* clean diamond(001)-2×1, neutral As atom on C's site, 1.01 nm² cell: r²SCAN+rVV10 (remark: a carrier lies partly on the slab's underside; its electronic state is in doubt; the reference's carrier lies at the surface, so it depends on that one's depth) average bond length between As in the second atomic layer and its host neighbors 1.84 angstrom, mean As–host bond length in the fourth atomic layer (under a dimer row) 1.75 angstrom, average As–host bond length, ninth atomic layer 1.76 angstrom